According to r²SCAN, PbO2 [C2/m] has a C44 of 40.3 GPa, a C55 of 20.4 GPa, a C66 of 46.3 GPa, a C15 of -35.7 GPa, a C25 of -26.5 GPa and a C35 of -23.6 GPa.